Within r²SCAN, a neutral Co antisite on the Fe site (Co$_{Fe}$) in tetragonal FeCoPd$_2$ in I4/mmm (32 atoms per supercell) is found to have a density of states within about 0.4 eV of the Fermi level of 0.572 states/eV per atom, a spin polarisation near the Fermi level of -55.53 %, a net spin moment of the cell of 46.43 μB and a largest spin moment on one atom of 3.380 μB.
tetragonal Ti$_3$Pd$_5$ in P4/mmm was studied in r²SCAN-L, where its density of states within about 0.4 eV of the Fermi level equals 0.773 states/eV per atom.
Cd at the Ag position (Cd$_{Ag}$) in rhombohedral Ag$_2$GaAl$_4$ in R-3m (site fraction 1/8) was studied in r²SCAN+SOC, where its density of states within about 0.4 eV of the Fermi level equals 0.306 states/eV per atom.
Neutral H in an interstitial position (H$_{i}$) in rhombohedral CrZrCN in R3m (28 atoms per supercell) was studied in r²SCAN (remark: not the ground state), where its density of states within about 0.4 eV of the Fermi level equals 0.203 states/eV per atom, its spin polarisation near the Fermi level equals 36.68 %, its net spin moment of the cell equals 19.27 μB and its largest spin moment on one atom equals 2.543 μB.
Ta at the Nb position (Ta$_{Nb}$) in tetragonal NbPt$_5$Pd$_2$ in I4/mmm (site fraction 1/5) was studied in optB86b-vdW, where its density of states within about 0.4 eV of the Fermi level equals 0.870 states/eV per atom.
A neutral C vacancy (site 3 of 3) in Hf5TiC6 in P-3m1 (36-atom cell) was studied in HSE06, where its density of states within about 0.4 eV of the Fermi level equals 0.092 states/eV per atom.
Within PBEsol, Sc at the Ta position (Sc$_{Ta}$) in trigonal tantalum disilicide in P3$_2$12 (site fraction 1/9) is found to have a density of states within about 0.4 eV of the Fermi level of 0.276 states/eV per atom.
A neutral Sc-on-Te antisite (site 2 of 3) in Sc4SiTe3 in P2/c (32-atom cell) was studied in HSEsol, where its density of states within about 0.4 eV of the Fermi level equals 0.442 states/eV per atom.
Ga substituting for Si in Pd3Ni3GeSi2 in P31m (1 in 6) was studied in r²SCAN, where its density of states within about 0.4 eV of the Fermi level equals 0.302 states/eV per atom.
Within HSE06, As at the P position (As$_{P}$) in monoclinic Ba$_2$ScP$_2$ in C2/c (site fraction 1/12) is found to have a density of states within about 0.4 eV of the Fermi level of 0.533 states/eV per atom.
Within BEEF-vdW, LaPt2Ga in Pnma is found to have a density of states within about 0.4 eV of the Fermi level of 0.523 states/eV per atom.
Within PBEsol, a neutral Cd antisite on the Ge site (Cd$_{Ge}$) (next to 6 Cd and 3 Yb) in trigonal YbCdGe in P31m (27 atoms per supercell) (remark: doubtful) is found to have a density of states within about 0.4 eV of the Fermi level of 4.705 states/eV per atom.
Within r²SCAN+D3(BJ)-ATM, a neutral missing Ti atom (v$_{Ti}$) in orthorhombic TiIrSi in Pnma (24 atoms per supercell) (remark: doubtful: the average over energy may be far from the value at the Fermi level itself, and can even change the other way) is found to have a density of states within about 0.4 eV of the Fermi level of 0.555 states/eV per atom.
Within PBEsol, Sn at the Sb position (Sn$_{Sb}$) in hexagonal Ti$_4$C$_2$SbP in P-6m2 (site fraction 1/4) is found to have a density of states within about 0.4 eV of the Fermi level of 0.448 states/eV per atom.
Within BEEF-vdW, a neutral missing Zr atom (v$_{Zr}$) in trigonal Zr$_2$Ta$_3$WC$_6$ in P-3m1 (36 atoms per supercell) is found to have a density of states within about 0.4 eV of the Fermi level of 0.258 states/eV per atom.
Within HSE12s, Pt at the Ni position (Pt$_{Ni}$) (site 3 of 5) in orthorhombic Ni$_7$Cu$_5$ in Pmm2 (site fraction 1/21) (remark: doubtful: the run may have ended in a false, metastable or unconverged electronic or spin state) is found to have a density of states within about 0.4 eV of the Fermi level of 0.243 states/eV per atom, a spin polarisation near the Fermi level of -4.21 %, a net spin moment of the cell of 19.73 μB and a largest spin moment on one atom of 1.047 μB.